We ran DFT (r2SCAN) on Ag5ZnIn (P4/mmm) and found that its width of hyperbolic range is 0.00 eV and its mean interband ε2 from 800 to 2500 nm is 19.

When Li3Y3ZrO8 (C222) is calculated with r2SCAN shifted to the HSE06 gap, the onset of direct absorption at 1 per μm is 6.23 eV, the calculated onset above band gap is 0.32 eV, the onset of direct absorption at 10 per μm is 6.72 eV, the direct absorption at 589 nm is 0.00 per μm and the efficiency of an ideal solar cell 0.5 μm thick by direct absorption is 0.0 %.

When BiNi4O8 (R-3) is calculated with r2SCAN+U, the volume is 11.4 Å³ per atom.

When Li2SrPuO6 (R-3) is calculated with hybrid DFT (HSE06), the calculated band gap is 2.47 eV.

We ran r2SCAN+rVV10 on Rb2UOS3 (Immm) and found that its mean Bader basin volume (Rb) is 27.4 Å³, its mean Bader basin volume (U) is 16.5 Å³, its mean Bader basin volume (O) is 15.1 Å³ and its mean Bader basin volume (S) is 33.4 Å³.

We ran DFT (r2SCAN) on Hf2NbFe8Al (R3m) and found that its quadrupole coupling size (Al) is 0.884 MHz and its highest NQR line (Al) is 0.265 MHz.

We ran DFT (r2SCAN) on ErRh2Ge2 (I4/mmm) and found that its nearest neighbours (Rh–Ge) is 2.43 Å and its nearest neighbours (Er–Ge) is 3.15 Å.

When K2MgMo2O8·2H2O (P-1) is calculated with DFT (r2SCAN), the electrons per atom (filled shells, K 3p) is 6.0, the band centre from the valence band top (filled shells, K 3p) is -10.47 eV, the electrons per atom (filled shells, Mo 4d) is 3.5, the band centre from the valence band top (filled shells, Mo 4d) is -3.12 eV, the electrons per atom (filled shells, O 2p) is 4.9 and the band centre from the valence band top (filled shells, O 2p) is -1.71 eV.

When Co5Ir3 (Cmmm) is calculated with DFT (r2SCAN), the sizes of spin moments (with spin-orbit coupling, Co) is 2.13 μB, the sizes of spin moments (with spin-orbit coupling, Ir) is 0.75 μB and the net spin moment (with spin-orbit coupling) is 12.46 μB per formula unit.

When Sc3IrGa3Si2 (P-62m) is calculated with DFT (r2SCAN), the elastic constant (C11) is 203 GPa, the elastic constant (C12) is 65.0 GPa, the elastic constant (C13) is 79.2 GPa, the elastic constant (C33) is 225 GPa and the elastic constant (C44) is 97.9 GPa.

When Ca4Pd2Cu (Cm) is calculated with DFT (r2SCAN), the plasma frequency is 2.78 eV, the rms Fermi velocity is 4.54 ×10⁵ m/s, the resistivity times mean free path is 31.1 ×10⁻¹⁶ Ω m², the lowest plasma frequency is 2.45 eV, the highest plasma frequency is 3.15 eV and the resistivity times mean free path along best axis is 25.3 ×10⁻¹⁶ Ω m².

We ran DFT (r2SCAN) on Y3Cu2Zn9 (Immm) and found that its field gradient Vzz (Cu) is -2.01 ×10²¹ V/m², its field gradient's asymmetry (Cu) is 0.97, its quadrupole coupling size (Cu) is 10.7 MHz and its highest NQR line (Cu) is 6.12 MHz.

When AgGa (Pnma) is calculated with DFT (r2SCAN), the mean Bader charge (Ag) is -0.21 e and the mean Bader charge (Ga) is 0.21 e.

We ran DFT (r2SCAN) on RbBa2ReN4 (P21) and found that its energy above hull is 0.0 meV/atom, its cohesive energy is 4.82 eV/atom, its density is 6.05 g/cm³ and its formation energy with spin-orbit coupling is -0.872 eV/atom.

We ran r2SCAN+rVV10 on BaPu2Se4 (Cmcm) and found that its sizes of spin moments (with spin-orbit coupling, Pu) is 4.60 μB and its net spin moment (with spin-orbit coupling) is 4.85 μB per formula unit.

When Ca5Hg3 (I4/mcm) is calculated with DFT (r2SCAN), the resistivity times mean free path along worst axis is 25.5 ×10⁻¹⁶ Ω m².